First-principles data

Mo2Be in I4/mcm, (100) surface by r²SCAN → surface energy per unit area 3.11 J m⁻²